Simulation summary

GaAgCu2Sc4 (#166) was studied in r²SCAN, where its average Bader volume of Sc equals 11.8 Å3, its average Bader volume of Cu equals 22.6 Å3, its average Bader volume of Ag equals 26.9 Å3 and its average Bader volume of Ga equals 26.1 Å3. TiNpNaO6 (#163) was studied in r²SCAN, where its average Bader volume of Na equals 8.9 Å3, its average Bader volume of Np equals 13.5 Å3, its average Bader volume of Ti equals 7.0 Å3 and its average Bader volume of O equals 15.6 Å3. BiBa3Sb (#14) was studied in r²SCAN+rVV10, where its average Bader volume of Ba equals 33.8 Å3, its average Bader volume of Bi equals 65.1 Å3 and its average Bader volume of Sb equals 59.2 Å3. Within r²SCAN, LaHfCo6B4 (Pmmm) is found to have an average Bader volume of La of 17.2 Å3, an average Bader volume of Hf of 12.7 Å3, an average Bader volume of Co of 11.0 Å3 and an average Bader volume of B of 8.4 Å3. Al5NiMnHf (#107) was studied in r²SCAN, where its average Bader volume of Hf equals 17.0 Å3, its average Bader volume of Mn equals 17.4 Å3, its average Bader volume of Ni equals 19.2 Å3 and its average Bader volume of Al equals 13.0 Å3. Within r²SCAN, Ti2Mo2Rh (I4/mmm) is found to have an average Bader volume of Ti of 9.9 Å3, an average Bader volume of Mo of 17.8 Å3 and an average Bader volume of Rh of 20.9 Å3. Hf2V3Si4 (P21/c) was studied in r²SCAN, where its average Bader volume of Hf equals 13.7 Å3, its average Bader volume of V equals 10.7 Å3 and its average Bader volume of Si equals 17.9 Å3. SrBi2SnS6 (R3) was studied in r²SCAN+rVV10, where its average Bader volume of Sr equals 19.1 Å3, its average Bader volume of Bi equals 23.0 Å3, its average Bader volume of Sn equals 15.0 Å3 and its average Bader volume of S equals 30.7 Å3. Within r²SCAN, Au2Pd3Cr (#65) is found to have an average Bader volume of Cr of 10.8 Å3, an average Bader volume of Pd of 15.8 Å3 and an average Bader volume of Au of 18.0 Å3. Within r²SCAN, CuPt3Ta (#15) is found to have an average Bader volume of Ta of 12.0 Å3, an average Bader volume of Pt of 17.3 Å3 and an average Bader volume of Cu of 10.8 Å3. Al2Ni3Fe3 (#47) was studied in r²SCAN, where its average Bader volume of Fe equals 12.2 Å3, its average Bader volume of Ni equals 14.9 Å3 and its average Bader volume of Al equals 6.1 Å3. Within r²SCAN+rVV10, C4H7Cl3O (#14) is found to have an average Bader volume of C of 8.7 Å3, an average Bader volume of H of 6.5 Å3, an average Bader volume of O of 17.9 Å3 and an average Bader volume of Cl of 28.5 Å3.